HfCo2Si (Cmcm) was studied in r2SCAN, where its mean atomic spin moment of cobalt including its induced spin density equals 0.98 μ_B.